First-principles data

We ran optB86b-vdW on r2SCAN geometries on dissolved Ru in WC (P-6m2) (rich limits set by the pure elements or spontaneous vacancies, ignoring other compounds) (remark: the same calculation in r2SCAN missed its lab check) and found that its equilibrium activation energy Q for diffusion via W vacancies in the W-rich limit, measured from its lowest-energy site is 10.33 eV and its equilibrium E_a for W-vacancy-assisted diffusion from the ground-state site, C-rich is 9.84 eV.